Calculated properties

Crystal; Space group; Functional; Remark; Result
orthorhombic VFeIr₂; Pmmm; SevenNet-0 (machine-learned potential); without LO-TO splitting; highest zone-center phonon 240 cm⁻¹
tetragonal CaNiGa₆; P4/mmm; optPBE-vdW; -; formation energy -0.35 eV per atom